First-principles data

orthorhombic HgSnSe in Cmme, no. 67; r2SCAN+rVV10; G 11 GPa; E-modulus 30 GPa
KCN in C2/m; r2SCAN; G 4 GPa; E-modulus 10 GPa
orthorhombic Sc2Au4ZnAl in Pmma, no. 51; r2SCAN; G 55.6 GPa; E-modulus 146 GPa
trigonal CoRu3 in P-3m1, no. 164; r2SCAN; G 159 GPa; E-modulus 404 GPa
monoclinic Ca5P8 in C2/m, no. 12; r2SCAN; G 42 GPa; E-modulus 100 GPa
rhombohedral SnBi2 in R-3m, no. 166; r2SCAN+rVV10; G 18 GPa; E-modulus 45 GPa
trigonal Ti3Ta2N4 in P-3m1, no. 164; r2SCAN; G 153.9 GPa
orthorhombic Nb4As3 in Cmcm, no. 63; r2SCAN; G 84 GPa; E-modulus 217 GPa
Li3CaCuS3 in R3m; r2SCAN; G 41 GPa; E-modulus 99 GPa
Na2CrCl4 in P21/c; r2SCAN+U; G 13 GPa; E-modulus 33 GPa
tetragonal CuCdO2 in P4/mmm, no. 123; r2SCAN+U; G 47 GPa; E-modulus 128 GPa
monoclinic ZrV2H in C2, no. 5; r2SCAN; G 36 GPa; E-modulus 99 GPa